PET-OMat-S (machine-learned potential) predicts that YInSi2O7 in C2 (uniaxial [001] strain of -2%) has an E_strain of 1.930 meV atom⁻¹ and a uniaxial stress (tension positive) of -2.350 GPa. rigid-ion Morse (force field) gives t-zirconium(IV) oxide (uniaxial [110] strain of +3%) (remark: doubtful) an E_strain of 18.89 meV atom⁻¹ and a uniaxial stress (tension positive) of 18.12 GPa. DFT-PBE predicts that WCu in Pm-3m (remark: doubtful: it includes the strain energy of another functional's geometry) has a ΔE relative to the CuPt-type structure of 206.0 meV atom⁻¹. DFT-PBE gives Sn2Zn3SeTe4 in Cm (remark: doubtful: it includes the strain energy of another functional's geometry) a ΔH_f of -0.26 eV atom⁻¹.